Crystal; Space group; Case; Method; Remark; Result
rhombohedral MgZn4S5; #160; -1.5% equibiaxial strain in (0001); GGA-PBEsol; -; "lattice constant a 3.766 Å; lattice constant c 47.55 Å; density 3.807 g/cm³; mean distance to the nearest neighbour 2.320 Å; shortest distance from S to its first shell of neighbours 2.311 Å; longest distance from S to its first shell of neighbours 2.448 Å"
cubic TaAlCo4; #216; -; MACE-MPA-0 (machine-learned potential); -; energy of formation -0.25 eV/atom
tetragonal Al4PAs3; #121; -; r²SCAN; -; energy of formation -0.66 eV/atom
HfFe6Ga6; Immm; +3% biaxial strain in the (001) plane; LAK; -; net moment 1.09 μB/atom
monoclinic Ag2ZnO2; #14; -; GGA-PBE; -; volume 15.0 Å³/atom
orthorhombic Cr2Ag10Al3; #71; -; GGA-PBE; -; largest spin moment on one atom 3.580 μB
LiAgFeTe2; C2/m; at 3 GPa; GGA-PBEsol; not the ground state; "lattice constant a 7.467 Å; lattice constant b 7.495 Å; lattice constant c 5.267 Å; density 6.039 g/cm³; mean distance to the nearest neighbour 2.640 Å; shortest distance from Li to its first shell of neighbours 2.645 Å"
monoclinic LiCu7O4; #10; -; GGA-PBEsol; -; computed band gap 0.82 eV